Calculated properties

Calculations on Cu2HgTiS4 (I-42m) with PBE0 yield a calculated VBM–CBM gap of 2.0 eV.